DFT results

tetragonal (P42/nmc) Hf0.5Zr0.5O2 with Dy on 12.5% of the cation sites and compensating vacancies on 3.12% of the O sites, stress-free, one quasi-random Hf14Zr14Dy4O62 cell by r2SCAN+rVV10 (remark: the tetragonal cell is distorted, and is tetragonal only on average; nearer to cubic than to tetragonal) => average Born effective charge of Dy 4.02 e, average Born effective charge of Hf 5.24 e, average Born effective charge of Zr 5.35 e, average Born effective charge of O -2.65 e